Simulation summary

According to HSE06@PBE, InAl₂AsSb₂ in I-4m2 has a calculated bandgap energy of 1.1 eV. According to DFT-PBEsol, the (11-20) RuRh surface in R-3m (5.3 Å film) has an average nearest-neighbor distance ⟨dNN⟩ of 2.530 angstrom, a geometric slab thickness excluding atomic radii of 3.788 angstrom and a closest atom–atom distance of 2.520 angstrom. At the DFT-PBEsol level, a neutral In vacancy in In4AsN3 in P-43m (32-atom cell, from the pure elements) shows a defect formation enthalpy ΔHf of 1.5 eV. At the DFT-PBEsol level, Ga₃PAs₂ in P3m1 shows a cell volume per atom of 22 Å³/atom. At the DFT-PBEsol level, Ga_Si (site 2 of 3) in ordered Ge₁.₅Si₁.₅C in P3m1 (1 in 12) shows an energy of substitution of -0.8 eV. At the DFT-PBE level, GeSi2N4 in Cc shows a lattice constant a of 6.577 angstrom, a b lattice parameter of 9.393 angstrom and a cell length c of 5.721 angstrom. At the PET-MAD-S 1.6 (machine-learned potential) level, the (1 1 0) CuTe surface in Fm-3m (5.7 Å film) shows an E_surf of 0.5 J m⁻². At the DFT-r2SCAN level, As_Si (next to 4 Co) in Co₂NiSi₆ in P-3m1 (16.7% As) shows a density of electronic states g(E) within roughly 0.4 eV on either side of the Fermi level of 0.174 states/eV per atom. At the HSE06@PBE level, the (1 0 0) ordered In₀.₄Al₀.₆P surface in Imm2 (8.0 Å film) shows a calculated bandgap energy of 2.1 eV. At the DFT (LDA) level, a neutral C interstitial in NiPS3 in C2/m (30-atom cell) (remark: doubtful: the moment doesn't fit the electron count, so bands are partly filled on this k-mesh) shows a net μ_spin per cell of 0.611 Bohr magnetons and a maximum local spin moment of 0.857 Bohr magnetons. At the DFT-PBEsol level, the (11-20) surface of AgInTe2 in R3m (4.7 Å film) (remark: doubtful: it includes the strain energy of another functional's geometry) shows an E_surf of 0.2 J m⁻². At the DFT-PBE level, the (1 0 0) LiMnAsO₄ surface in I-4 (7.5 Å film) shows a total magnetic moment per atom of 0.7 Bohr magnetons per atom. At the DFT-HSE06 level, a (111) thin film of SrH₂ (about 10 Å thick, with Br for the outermost H) shows a calculated bandgap energy of 3.0 eV. At the DFT-PBEsol level, the (0 1 0) MoGeSi surface in Cmmm (4.0 Å film) shows a calculated bandgap energy of 0.0 eV. At the DFT-PBEsol level, ordered Hf₀.₇₅Ti₀.₂₅O₂ in Fmm2 shows a lattice constant a of 7.049 angstrom, a b lattice parameter of 7.049 angstrom and a cell length c of 10.29 angstrom. According to DFT-PBEsol, C_N (next to 2 Hf and 4 Zr) in ordered Hf₀.₅Zr₀.₅N in C2/m (6.25% C) has a density of electronic states g(E) within roughly 0.4 eV on either side of the Fermi level of 0.311 states/eV per atom.